rev-vdW-DF2 run on Al(acac)Cl2 adsorbed on Al-terminated NiAl(100), acac: acetylacetonate (remark: an adsorbate has partly split) finished: minimum Al(ads)-Al(surf) bond distance = 2.77 Å, shortest O-Al distance (adsorbate O, surface Al) = 1.83 Å, shortest C-Al distance (adsorbate C, surface Al) = 2.12 Å, shortest Cl-Al distance (adsorbate Cl, surface Al) = 2.24 Å, longest C–C bond in the adsorbed species = 1.52 Å, longest aluminum-oxygen bond length in the adsorbate = 1.95 Å
rev-vdW-DF2 run on AlH3(N(CH3)3) adsorbed on Al-terminated RuAl(100) precovered with 7.4 CO per nm², 1.07 nm² cell finished: minimum Al(ads)-Al(surf) bond distance = 2.63 Å, shortest Al-Ru distance (adsorbate Al, surface Ru) = 2.79 Å, shortest H-Al distance (adsorbate H, surface Al) = 1.74 Å, intramolecular Al–N bond length of the adsorbed species = 2.09 Å, intramolecular C–N bond length of the adsorbed species = 1.49 Å, longest aluminum-hydrogen bond length in the adsorbate = 1.81 Å
rev-vdW-DF2 run on Al(C₂H₅)₃_ad on the RhAl(110) facet terminated by both Al and Rh in the presence of 15.8 preadsorbed aluminum atoms per nm², 1.01 nm² cell (remark: the surface itself rearranges) finished: minimum Al(ads)-Al(surf) bond distance = 2.75 Å, shortest C-Al distance (adsorbate C, surface Al) = 2.10 Å, longest aluminum-carbon bond length in the adsorbate = 2.39 Å, C–C bond length in the adsorbate = 1.54 Å
rev-vdW-DF2 run on AlH2(MeCp) adsorbed on Al-terminated D023-ZrAl3(110) finished: minimum Al(ads)-Al(surf) bond distance = 2.63 Å, shortest Al-Zr distance (adsorbate Al, surface Zr) = 2.78 Å, shortest H-Al distance (adsorbate H, surface Al) = 1.77 Å, longest C–C bond in the adsorbed species = 1.49 Å, intramolecular Al–C bond length of the adsorbed species = 2.08 Å, intramolecular Al–H bond length of the adsorbed species = 1.80 Å